formula, space group, case, theory, remark, result, measured
Ge₂H₆O₂S, Cmcm, -2.25% strain applied along the [010] axis, MS0, doubtful, hole conductivity effective mass (directional harmonic mean) 1.629 m0, -
Ga2AlBN4, Pm, -, r²SCAN, -, hole conductivity effective mass (directional harmonic mean) 0.620 m0, -
C₁₀H₄O₂Se₄, P1̄, -, DFT-LDA, -, hole conductivity effective mass (directional harmonic mean) 2.912 m0, -
C₂₀H₂₄N₄O₁₀, P1̄, -, PBEsol+D3(BJ), doubtful, hole conductivity effective mass (directional harmonic mean) 4.075 m0, -
GeTeF₆, R3̄, -, GGA-PBEsol, -, hole conductivity effective mass (directional harmonic mean) 0.158 m0; VRH shear modulus G 19.67 GPa; Young's modulus E in the Hill approximation 53.04 GPa; elastic constant C11 85.33 GPa; elastic constant C12 36.05 GPa, -
cadmium indium sulfide (CdIn₂S₄), R3̄m, in the CdBi₂S₄ lattice, rev-vdW-DF2, doubtful, hole conductivity effective mass (directional harmonic mean) 1.063 m0, unstrained CdIn2S4 (Fd-3m): hole mass = 0.3 m_e
B6As5Sb, Cm, -1% biaxial strain in the (001) plane, r²SCAN, -, hole conductivity effective mass (directional harmonic mean) 0.224 m0; E_strained − E_unstrained 2.929 meV per atom; ⟨σ_∥⟩ (tension positive) -3.236 GPa, -
Zn₃Al₂S₅Se, R3, +1% equibiaxial strain in (0001), GGA-PBEsol, -, hole conductivity effective mass (directional harmonic mean) 1.153 m0; median of the optical transition energies 6.021 eV; E_strained − E_unstrained 0.981 meV per atom; ⟨σ_∥⟩ (tension positive) 0.958 GPa, -
MgCdZn₄Se₆, P3m1, -, MS-PBEl, -, hole conductivity effective mass (directional harmonic mean) 0.416 m0, -
Sn4TeS7, P3m1, -1.5% biaxial strain in the (0001) plane, DFT-LDA, doubtful, hole conductivity effective mass (directional harmonic mean) 0.456 m0, -
Cd2PbSe2Te, P3m1, -, WC, -, hole conductivity effective mass (directional harmonic mean) 0.433 m0, -
CH3Cl3Sn, Pnma, -, rVV10, doubtful, hole conductivity effective mass (directional harmonic mean) 1.350 m0, -
RbLiCuAs, P21/m, "+3% biaxial strain in the (001) plane, other dimensions held", GGA-PBEsol, -, hole conductivity effective mass (directional harmonic mean) 0.476 m0; E_strained − E_unstrained 8.654 meV per atom; ⟨σ_∥⟩ (tension positive) 1.753 GPa, -
CaPdO₃, P6₃mc, in the CaNiO₃ lattice, GGA-PBEsol, doubtful, hole conductivity effective mass (directional harmonic mean) 2.201 m0, -
K₄HgP₂, R3̄m, -, r²SCAN, doubtful, hole conductivity effective mass (directional harmonic mean) 2.424 m0, -
Al2Ga2S5Se, C2, -, SCAN, -, hole conductivity effective mass (directional harmonic mean) 0.647 m0, -
C14H8Se2, P21/c, -, r2SCAN+D3(BJ), -, hole conductivity effective mass (directional harmonic mean) 3.369 m0, -
brookite (titania), -, +4.5% shear deformation between [010] and [001], SCAN, -, hole conductivity effective mass (directional harmonic mean) 1.584 m0, "unstrained TiO2 (anatase, I41/amd): hole mass = 0.8 m_e"
Ga2BPAs2, Imm2, +2% biaxial strain in the (001) plane, r²SCAN, -, hole conductivity effective mass (directional harmonic mean) 0.182 m0; E_strained − E_unstrained 7.724 meV per atom; ⟨σ_∥⟩ (tension positive) 3.250 GPa, -
NaClF, I4/mmm, +1.6% equibiaxial strain in (110), GGA-PBEsol, -, hole conductivity effective mass (directional harmonic mean) 1.750 m0; E_strained − E_unstrained 1.109 meV per atom; ⟨σ_∥⟩ (tension positive) 0.838 GPa, -
Pd₂PtCd₂O₈, C2/m, -, r²SCAN, -, hole conductivity effective mass (directional harmonic mean) 3.188 m0, -
MgIn2SiN4, I-42m, "+2.4% biaxial strain in the (001) plane, other dimensions held", LAK, -, hole conductivity effective mass (directional harmonic mean) 0.936 m0, -
Sr₂Ag₂MgO₂Se₂, I4/mmm, -, r²SCAN, -, hole conductivity effective mass (directional harmonic mean) 0.513 m0; VRH shear modulus G 42.77 GPa; Young's modulus E in the Hill approximation 107.2 GPa; elastic constant C11 143.4 GPa; elastic constant C12 64.65 GPa, -
potassium uranate (K₂UO₄), Cmmm, -, r2SCAN+D3(BJ), -, hole conductivity effective mass (directional harmonic mean) 4.189 m0, -